Computed values

r²SCAN+rVV10 gives C$_{13}$H$_{14}$N$_{2}$O$_{4}$ (space group P-1) an average volume per atom of 9.3 Å3/atom.
r²SCAN predicts that Ta4GaC2 (space group Cmcm) has an average volume per atom of 13.7 Å3/atom.
r²SCAN predicts that Ag$_{8}$Ga$_{2}$Sn (space group Imm2) has an average volume per atom of 18.1 Å3/atom.
r²SCAN+rVV10 gives C$_{18}$H$_{30}$N$_{12}$NiO$_{8}$S$_{6}$ (space group P-1) an average volume per atom of 9.9 Å3/atom.
r²SCAN+rVV10 predicts that oxygen difluoride (space group Pnma) has an average volume per atom of 13.1 Å3/atom.
r²SCAN gives La$_{2}$Ir$_{5}$Ga$_{2}$ (space group R-3m) an average volume per atom of 18.1 Å3/atom.
r²SCAN+U predicts that Sr$_{3}$Mn$_{2}$RhO$_{9}$ (space group P-3m1) has an average volume per atom of 11.5 Å3/atom.
r²SCAN+rVV10 gives BaSn$_{4}$Sb$_{2}$ (space group R-3m) an average volume per atom of 32.2 Å3/atom.
r²SCAN predicts that TiCoIrSi (space group F-43m) has an average volume per atom of 13.1 Å3/atom.
r²SCAN gives Sc$_{2}$Rh$_{5}$AuB$_{2}$ (space group P4/mbm) an average volume per atom of 13.7 Å3/atom.
r²SCAN+rVV10 predicts that Y₂In₃UTe₆ (space group C2/m, monoclinic) has an average volume per atom of 33.8 Å3/atom.
r²SCAN predicts that Ca$_{4}$Cu$_{2}$Zn$_{3}$ (space group C2/m) has an average volume per atom of 23.4 Å3/atom.
r²SCAN gives CaZrSiO5 (space group C2/c) an average volume per atom of 12.8 Å3/atom.
r²SCAN+U gives CuTiF6 (space group I4/mmm) an average volume per atom of 14.6 Å3/atom.
r²SCAN gives MoNiB (space group Pnma) an average volume per atom of 10.2 Å3/atom.
r²SCAN+rVV10 gives RbUOSe$_{2}$ (space group P2$_{1}$/m) an average volume per atom of 28.8 Å3/atom.